Simulation summary

formula  symmetry  system  experiment  functional  remark  result
monoclinic Cd$_4$SeS$_2$Te  Pm  -  -  Stillinger-Weber (force field)  -  cell volume per atom 27.7 Å³/atom
Ca3Cu2O4Cl2  I4/mmm  (101) surface, 7.6 Å film  -  DFT (r2SCAN)  -  workfunction 5.41 eV
TaSi2  -  (001) film, about 9 Å thick, with Nb for the outermost Ta  -  DFT (PBE)  -  mean distance to the closest neighbouring atom 2.569 Å; thickness between the outermost atoms 6.648 Å; shortest interatomic distance between a substituted site and the remainder of the film 2.544 Å
NiP2O6  P-31m  (11-20) surface, 6.7 Å film  -  DFT (r2SCAN)  not the ground state  calculated bandgap energy 2.34 eV
matlockite-type BaFI  P4/nmm  $\mathrm{Br_{I}}$ defect, on 1 of 8 sublattice sites  -  DFT (PBE)  -  substitution energy -0.55 eV
α-aluminium  -  -  -  DFT (PBE)  -  near-Fermi-level density of states (DOS, window half-width ≈ 0.2 eV) 0.392 states/eV per atom; average band velocity magnitude at E$_F$ 14.95 10⁵ m/s
monoclinic indium(II) selenide  -  -  InSe (phase not stated): density 5.55 g/cm³  r2SCAN+D3(BJ)  -  lattice constant a 11.73 Å; unit-cell edge length b 4.104 Å; unit cell dimension c 4.761 Å; density 5.990 g/cc; mean distance to the closest neighbouring atom 2.678 Å; lattice angle β of the conventional cell 110.3 °
HfTi3Si4  Pm  neutral Ti vacancy (site 3 of 3), 32-atom cell  -  DFT (PBEsol)  -  mean outward displacement of first-shell atoms from the defect site -0.079 Å; maximum change in position of a host atom 0.121 Å
(110) orthorhombic AuCoFe$_2$ surface  Pmmm  8.7 Å thick  -  DFT (PBE)  -  near-Fermi-level density of states (DOS, window half-width ≈ 0.2 eV) 0.973 states/eV per atom; maximum site-projected spin moment 2.810 μB
rhombohedral ZnSnSeTe  R3m  $\mathrm{Bi_{Sn}}$ defect, on 1 of 7 sublattice sites  -  DFT (PBEsol)  doubtful  unit cell dimension c 20.39 Å; ΔV$_{atom}$/V$_{atom}$ -1.034 %
CoCuAl  I4mm  (110) surface, 4.0 Å film  -  WC  -  calculated bandgap energy 0.00 eV
cubic palladium diselenide (PdSe$_2$)  Pa$\bar{3}$  -  -  WC  -  near-Fermi-level density of states (DOS, window half-width ≈ 0.4 eV) 0.577 states/eV per atom
hexagonal BaTiO3  P63/mmc  neutral Ti interstitial, 30-atom cell  -  DFT (PBE)  doubtful: the moment doesn't fit the electron count, so bands are partly filled on this k-mesh  total magnetic moment per cell 1.383 μB; maximum site-projected spin moment 0.955 μB
alpha-GeTe  R3m  (11-20) surface, 8.5 Å film  bulk GeTe (R3m): optical gap 0.5 eV  DFT (PBE)  -  calculated bandgap energy 0.70 eV
GaInSSe  -  neutral $\mathrm{V_{S}}$ defect in a sheet, 36 atoms per supercell  -  DFT (r2SCAN)  doubtful  E$_{vac}$ − E$_{VBM}$ 5.64 eV
trigonal ordered Sn$_{0.5}$Ge$_{0.5}$  P3m1  neutral $\mathrm{V_{Ge}}$ defect (site 2 of 3), 24 atoms per supercell  -  DFT (r2SCAN)  -  mean outward displacement of first-shell atoms from the defect site -0.542 Å; maximum change in position of a host atom 2.188 Å
orthorhombic Sn$_3$CuO$_4$  Pmm2  nanosheet, 1-layer slab  -  PBE+D3(BJ)  doubtful  workfunction 4.70 eV
(100) tetragonal ordered ZnSe$_{0.8}$Te$_{0.2}$ surface  I$\bar{4}$m2  4.1 Å thick  -  HSEsol  -  E$_{vac}$ − E$_{VBM}$ 5.91 eV
diamond-cubic Ge  Fd-3m  (110) surface, 18.3 Å film, hydrogen-capped  -  DFT (PBE)  -  E$_{vac}$ − E$_{VBM}$ 4.28 eV
(100) tetragonal Al$_2$Ru surface  I4/mmm  4.7 Å thick  -  DFT (PBE)  -  surface energy 2.47 J m-2
monoclinic ordered InSe$_{0.75}$S$_{0.25}$  Cm  -  -  TPSS  -  effective mass of electrons 0.11 mₑ
osbornite (titanium mononitride)  -  (110) face, 10.4 Å thick  TiN (Fm-3m): work function 4.7 eV  DFT (PBE)  -  workfunction 3.15 eV
rhombohedral NdLaH$_6$  R$\bar{3}$m  -  -  WC  -  maximum site-projected spin moment 3.170 μB
cubic diamond (carbon)  -  (111) face, film thickness: 12.3 Å, termination: H  -  rev-vdW-DF2  -  E$_{vac}$ − E$_{VBM}$ 3.84 eV